Calculated properties

Within r2SCAN+rVV10, Mo-doped nonpolar orthorhombic HfO₂ (Pbcn) with 6.25% Mo and 3.12% compensating vacancies, both as fractions of the cation sites (σ = 0, single SQS configuration, Hf₂₉Mo₂O₆₄) (remark: not checked against measurements) is found to have an energy relative to the polar Pca21 phase of 46.7 meV per formula unit.

A surface O atom (bonded to 2 H and In; donating an H bond to Cl, donating an H bond to O; 0.3 Å above the adsorbate-free surface's top heavy atom) beside intact adsorbed ZrCl4 on amorphous InGaZnO4 with 6.9 OH per nm² (coverage 0.86 per nm²) was studied in r2SCAN on r2SCAN+rVV10 geometries (remark: one small patch, and a learned potential made the glass; the surface is metastable, as it has a lower form; a bond of the surface opens), where its Bader charge of O (ground state) equals -1.31 e and its Bader charge of O (with the core hole, counting its charge) equals -0.84 e.

Within transition-state theory on ωB97M-V//r2SCAN+rVV10, the reaction O-H* + Hf(NEtMe)4 → O-Hf(NEtMe)3* + HNEtMe (Hf(NEtMe)4 = tetrakis(ethylmethylamido)hafnium) at a full inhibitor layer of aniline (bound by aniline + OH* → C6H6N* + H2O; 4.2 per nm²) on amorphous HfO2 with 6.7 OH per nm² (1.19 nm² cell, gas at 10 Pa) (remark: not checked against measurements; a surface atom is drawn up, over an unknown barrier; one patch of a glass that a learned potential made; with estimated vibrations) is found to have a Arrhenius activation energy of desorption of the gaseous product (250 °C) of 0.64 eV and a log10 of the rate constant of desorption of the gaseous product in s⁻¹ (250 °C) of 10.3.

B in an interstitial position (Bᵢ) in C-type yttrium sesquioxide (at the energy minimum of the migration path) was studied in HSE06 (remark: a rival form or path lies close; not checked against measurements), where its relaxation volume (charge +3, Fermi level at the valence band top) equals 12.2 Å³ and its relaxation volume (charge +3, Fermi level at the conduction band bottom) equals 26.1 Å³.

[Co(C₃H₄N₂)(OH)(H₂O)₄]⁺(aq) (octahedral, quartet, ligand bound by 1 ring N, protonated at ring N; ligand, in any protonation state: imidazole) was studied in B3LYP-D4/C-PCM with 12 explicit outer waters, where its mean bond length from Co to the ligand's ring N equals 2.100 Å, its mean bond length from Co to hydroxide equals 2.014 Å, its mean bond length from Co to water equals 2.218 Å, its number of hydrogen bonds donated to the outer waters equals 10 and its number of hydrogen bonds accepted from the outer waters equals 4.

Within r²SCAN, vacancy-mediated Cu diffusion in titanium(IV) carbide (Fm3̄m) (substitutional on the Ti site, paired with a Ti vacancy, chemical potentials limited by the elemental phases or spontaneous vacancy formation, competing compounds neglected) (remark: this method missed its lab check; a lower path may be missing; diffusion in real samples may be far faster) is found to have an activation energy of diffusion with equilibrium vacancies (Ti-rich) of 7.40 eV and an activation energy of diffusion with equilibrium vacancies (C-rich) of 6.60 eV.

Within LAK on r2SCAN geometries, a Zn atom (bonded to 5 O at 1.94 to 2.45 Å) in amorphous Ga-Zn oxide (Ga:Zn = 1:2) (defect-free, quenched sample 1) (remark: such values missed their lab check; a learned potential made the glass) is found to have a quadrupole coupling C_Q of ⁶⁷Zn of -13.8 MHz.

Within harmonic transition-state theory on rev-vdW-DF2, the CH₃C(C)CHC(CH₂)CH₂* + O* → CH₃C(C)CC(CH₂)CH₂* + OH* step on the (101̄5) surface of Ru (remark: this method missed its lab check on barriers) is found to have a log10 of the forward rate constant in s⁻¹ (200 °C, per site at unit coverages) of -1.8, a log10 of the forward rate constant in s⁻¹ (300 °C, per site at unit coverages) of 0.9, a log10 of the forward rate constant in s⁻¹ (400 °C, per site at unit coverages) of 2.8 and a log10 of the backward rate constant in s⁻¹ (300 °C, per site at unit coverages) of 3.7.

a Si dangling bond (backed by three Si) near the interface of Al2O3 on Si(001) (0.9 Å into the Si from interface 1, the upper (001) face of Si against Al2O3, total charge 0, reaction: Si• + H2 → Si-H + H) was studied in HSE06 (remark: one path at one site in one model; the bonds that change differ from those named; the released atom ends up bonded, not free; this method missed its lab check), where its forward barrier equals 0.94 eV, its reverse barrier equals 1.46 eV and its reaction energy (final less initial state) equals -0.51 eV.

An In atom (bonded to 6 O at 2.15 to 2.31 Å) in amorphous InGaZnO_x (In/Ga/Zn molar ratio 2/1/3) (pristine structure from quench run 1) was studied in r2SCAN with semicore states (remark: such values missed their lab check, which had only other elements; a learned potential made the glass; the sign means little, as η is near 1), where its quadrupole coupling C_Q of ¹¹⁵In equals -121 MHz.

HfCl₄(ads) on a-Al₂O₃, OH site density 7.2 /nm² (intact molecule, surface coverage 0.90 nm^-2) was studied in RPA@PBEsol//r2SCAN+rVV10 (remark: not checked against measurements; one small patch, and a learned potential made the glass; the surface is metastable, as it has a lower form; a bond of the surface opens), where its adsorption energy (negative if bound) equals -2.30 eV.

Within r2SCAN+rVV10, a free-standing (110) slab of monoclinic (P21/c) ZrO₂ with 8 cation layers (with 1 × (3 O → 2 N) substitution on each surface per 39 Å² cell) (remark: not checked against measurements) is found to have a surface stress along the cell's 5.29 Å edge (positive if tensile) of -1.53 N/m, a surface stress perpendicular to the cell's 5.29 Å edge (positive if tensile) of 3.27 N/m and a magnitude of the shear surface stress along the cell's 5.29 Å edge of 0.46 N/m.